* C2NH8Br (P21/m): DFT (r2SCAN) computed widest band gap in the vicinity of the Fermi level 5.504 eV, computed HOMO-LUMO energy gap ΔE_HL 5.504 eV